| formula | space group | case | theory | density of states within about 0.2 eV of the Fermi energy [states/eV per atom] |
|---|---|---|---|---|
| orthorhombic Ta2WCN2(010) slab | Amm2, No. 38 | thickness t = 5.8 Å | vdW-DF | 0.517 |